Formula & Symmetry & Method & Result \\
\hline
AlZn3Zr12 & P4/mmm & r2SCAN & λ at the reflectance dip 400 nm; R at the reflectance dip 50 % \\
CdCoO12P4 & C2/c & r²SCAN+U & computed minimum direct band gap 3.83 eV \\
Cl7InSn3 & C2/m & r²SCAN+rVV10 & hole effective mass along a direction 3° from [101] 0.73 m0; hole effective mass along the b axis 1.5 m0; hole effective mass along a direction 12° from [10−1] 5.7 m0 \\
FrS3Si & Cc & r²SCAN+rVV10 & Si 3p PDOS per atom integrated over occupied states 2.2; S 3p PDOS per atom integrated over occupied states 4.6; occupied S 3p band centre relative to the VBM -2.20 eV \\